Q: What does r2SCAN give for GaTaZr in P4/nmm, tetragonal?
A: The mean Bader charge (Zr) is 1.38 e, the mean Bader charge (Ta) is 0.15 e and the mean Bader charge (Ga) is -1.53 e.